formula; space group; case; functional; mean specific surface energy [J/m^2]; isotropic part of the mean tensile surface stress [N/m]
TiGeSi; #43; (001) slab, Si-terminated, with Ti beneath and, on the other side, Ge-terminated, with Ti beneath; DFT-r2SCAN; 1.60; 0.7